| formula | symmetry | functional | result |
|---|---|---|---|
| Sr2NiPt3Ge4 | P-4m2 | r2SCAN meta-GGA | EFG tensor eigenvalue Vzz for Sr 1.72 ×10²¹ V/m²; ηQ(Sr) 0.41; Sr NQCC (absolute value) 12.7 MHz; highest zero-field quadrupole resonance frequency of the Sr nuclei 2.08 MHz; EFG tensor eigenvalue Vzz for Ni 0.39 ×10²¹ V/m²; ηQ(Ni) 0.00 |
| MoSi2-type ZnTi₂ | - | r2SCAN meta-GGA | EFG tensor eigenvalue Vzz for Ti 0.82 ×10²¹ V/m²; ηQ(Ti) 0.00; Ti NQCC (absolute value) 4.89 MHz; highest zero-field quadrupole resonance frequency of the Ti nuclei 1.05 MHz; EFG tensor eigenvalue Vzz for Zn -1.36 ×10²¹ V/m²; ηQ(Zn) 0.00 |